First-principles data

The neutral point defect v_Mn in orthorhombic Mn2Zn5Ga (space group Pbam, No. 55) (simulation box of 32 atoms) was studied in DFT-LDA, where its N(E) within ~0.4 eV of EF equals 0.507 states/eV per atom, its spin polarization near the Fermi level equals -17.72 %, its net μ_spin per cell equals 17.3 μ_B and its largest local spin magnetic moment μ_spin equals 2.905 μ_B.